First-principles data

We ran r²SCAN on tetragonal AsInPd5 (P4/mmm) and found that its net magnetization is 0.00 μB per atom.